a 3-atom Ru cluster on bare Si(100), with buckled dimers (p(2×2)), lowest form found, including any reaction with the surface | r²SCAN+rVV10 (remark: this method missed its lab check; an atom lies within the surface; the lowest form lies wholly beneath the top layer; it reacts with the surface, and a lower structure may well be missing) | energy gain per atom on clustering of isolated adatoms (positive if clustering is favourable) -0.85 eV | energy per atom relative to the bulk metal 0.04 eV